First-principles data

We ran hybrid DFT (HSE06) on SnTaTi (001) (#139) (14.6 Å thin film) (remark: doubtful: it includes the strain energy of another functional's geometry) and found that its specific surface energy is 0.96 J m⁻².
We ran DFT-PBEsol on CuAuPd4 (110) (#123) (11.7 Å thin film) and found that its specific surface energy is 1.82 J m⁻².
When the neutral point defect Ga_Fe in Ga3Fe4V (#139) (32-atom simulation cell) is calculated with DFT-PBEsol, the mean radial shift ⟨Δr⟩ of the defect's first neighbours (negative if inward) is 0.101 angstrom and the maximum host-atom displacement Δr_max is 0.116 angstrom.
When Cs2Ca2PSb (P4mm) is calculated with hybrid DFT (HSE06), the calculated E_g is 2.24 eV.
We ran SCAN on S substituting for Br in Li2ClBr (P-4m2) (1 in 8) and found that its M_tot per cell is 1 Bohr magnetons and its max. atomic spin moment m_s is 0.495 Bohr magnetons.
When the point defect N_S (5-fold site) in ordered Sn0.25Ge0.75S0.5Te0.5 (#6) (1 in every 8 substituted) is calculated with r2SCAN+SOC (remark: doubtful: it includes the strain energy of another functional's geometry), the substitution energy is 1.70 eV.
We ran DFT (r2SCAN) on the neutral point defect Vac_Cd (site 1 of 3) in ordered Cd0.375Zn0.625Se (#25) (32-atom simulation cell) and found that its mean radial shift ⟨Δr⟩ of the defect's first neighbours (negative if inward) is -0.199 angstrom and its maximum host-atom displacement Δr_max is 0.236 angstrom.
We ran rev-vdW-DF2 on a 2D sheet of ZrS2Br2 (#2) (layer count 2) and found that its m_e* is 2.70 m₀.